First-principles data

According to r²SCAN, the point defect Ge_Ca^0 (8-fold site) in Ag3Ca4Ge [R-3m] (32-atom cell, chemical potentials of the pure elements) has a formation enthalpy of 1.24 eV. At the LDA level, rhombohedral bismuth selenide [R-3m] shows a calculated width of the largest electronic gap close to EF of 0.217 eV and a calculated energy separation between the highest filled and lowest empty states of 0.217 eV. Measurements on Bi2Se3 (R-3m) find a band gap of 0.27 eV (tetradymite, 298 K). According to TM, a thin (110)-oriented layer of MoVTa4 (thickness ≈ 9 Å, Ti substituted for the outermost V) has a WF of 4.80 eV. At the LDA level, the (100) surface of Sn5SSe4 [I4/mmm] (8.4 Å film) shows a conduction band minimum below the vacuum level of 4.14 eV. According to r²SCAN+rVV10, the (001) surface of PdNi2Sn4 [C2/m] (5.1 Å film) has a surface energy γ of 1.19 J/m2. At the SCAN+rVV10 level, the (11-20) facet of PdMg3 [P6_3/mmc] (6.9-Å-thick slab) (remark: doubtful: it includes the strain energy of another functional's geometry) shows a surface energy γ of 1.08 J/m2. According to HSE06, the point defect V_Ga^0 (next to 4 As) in Ga8P3As3Sb2 [Amm2] (periodic cell with 32 atoms) has a calculated width of the largest electronic gap close to EF of 0.923 eV and a calculated energy separation between the highest filled and lowest empty states of 0.000 eV. At the r²SCAN+SOC level, the (100) facet of ordered InP0.2As0.8 [I4/mmm] (7.9-Å-thick slab) (remark: doubtful: it includes the strain energy of another functional's geometry) shows a surface energy γ of 0.56 J/m2. According to PBEsol, PtRu2Ti3 [P4/mmm] has a calculated bandgap energy of 0.00 eV. According to OFR2, TiTa2Sr3O9 [P-3m1] has an electronic density of states near the Fermi level (within about 0.4 eV) of 0.225 states/eV per atom. At the PBEsol level, SnRh3 [P6_3/mmc] shows an electronic density of states near the Fermi level (within about 0.2 eV) of 0.827 states/eV per atom. According to r²SCAN, the point defect O_i^0 in AuPd14Zr [P4/mmm] (periodic cell with 32 atoms) has an electronic density of states near the Fermi level (within about 0.4 eV) of 1.078 states/eV per atom. According to PET-OMAD-S (machine-learned potential), the (010) facet of Ga2InPSb2 [Cm] (4.2-Å-thick slab) has a surface energy γ of 0.45 J/m2. At the PBEsol level, the (010) surface of CrPt5 [Cmmm] (17.5 Å film) shows an electronic density of states near the Fermi level (within about 0.2 eV) of 1.306 states/eV per atom, a spin polarisation of the electronic states near the Fermi level of 40.50 % and a maximum local spin moment of 2.459 μ_B. According to r²SCAN+rVV10, the point defect V_Se^0 (site 3 of 3) in ordered MoSe1.5Te0.5 [R3m] (periodic cell with 24 atoms) has an average outward movement of the atoms coordinating the defect site of -0.028 Å and a greatest distance moved by any host atom of 0.035 Å. According to MS-B86bl, the point defect Ge_In in InAg3 [C2/m] (sublattice concentration 1/8) (remark: doubtful: it includes the strain energy of another functional's geometry) has a substitution energy of 0.65 eV. At the r²SCAN level, the point defect Mg_Ti in HfTi2Ag2S6 [P-31m] (x_Mg = 25%) shows an electronic density of states near the Fermi level (within about 0.4 eV) of 0.450 states/eV per atom. According to r²SCAN, PtNi3 [R-3m] has an electronic density of states near the Fermi level (within about 0.2 eV) of 0.916 states/eV per atom, an average Fermi velocity of 3.728 10⁵ m/s, a spin polarisation of the electronic states near the Fermi level of -65.98 % and a maximum local spin moment of 0.896 μ_B. At the PET-OMAD-S+D3(BJ) (machine-learned potential) level, the (010) facet of Hg3Se2Te [Cc] (6.7-Å-thick slab) shows a surface energy γ of 0.40 J/m2. According to PBEsol, the (110) surface of HfPdCu [P4/mmm] (7.1 Å film) has an electronic density of states near the Fermi level (within about 0.2 eV) of 0.641 states/eV per atom. According to PBEsol+DMFT, Ni8PtCo4 [C2/m] has a largest long-lived d-shell local moment in the paramagnetic state of 1.322 μ_B, a maximum equal-time d-shell moment of 1.774 μ_B and a m*/m_band of 2.818. At the r²SCAN level, FrCuF3 [I4/mcm] shows a cell length a of 6.630 Å and a lattice parameter c of 7.883 Å. At the MACE-MPA-0 (machine-learned potential) level, the (110) facet of MoZrO4 [I4_1/amd] (8.8-Å-thick slab) shows a surface energy γ of 1.10 J/m2. According to HSE06, BaSrZn2Sn2 [P-3m1] (remark: doubtful: it includes the strain energy of another functional's geometry) has a formation enthalpy of -0.59 eV/atom.